DFT results

Within r2SCAN+rVV10, a neutral S-site vacancy (V_S) (site 1 of 6) in Cd5HgS6 (P3m1, no. 156) (36-atom cell, chemical potentials of the pure elements) (remark: doubtful: it includes the strain energy of another functional's geometry) is found to have a formation energy E_f of 3.0 eV.